{"formula": "SiC (silicon carbide)", "sg": "F-43m", "case": "Si-site In at the 90° C-core Shockley partial, Burgers vector 1/6⟨112⟩, line along ⟨110⟩, glide plane (111), core structure: glide set, with the double-period reconstruction, one defect per 12.3 Å of line", "xc": "HSE06 on r²SCAN geometries", "remark": "the same calculation in r2SCAN missed its lab check in Si", "binding energy to the dislocation (positive = attractive) at a Fermi level 0.55 eV above the VBM [eV]": 1.37, "binding energy to the dislocation (positive = attractive) at a Fermi level 2.23 eV above the VBM [eV]": 1.17}
{"formula": "Si (silicon)", "sg": "Fd-3m", "case": "Bi_Si at the 60° perfect dislocation, Burgers vector 1/2⟨110⟩, line along ⟨110⟩, glide plane (111), core structure: glide set, with a 5/7 ring and its core atoms paired along the line, one defect per 15.4 Å of line", "xc": "r²SCAN", "remark": "this method missed its lab check", "binding energy to the dislocation (positive = attractive) at a Fermi level 0.21 eV above the VBM [eV]": 0.80, "binding energy to the dislocation (positive = attractive) at a Fermi level 0.34 eV above the VBM [eV]": 0.80}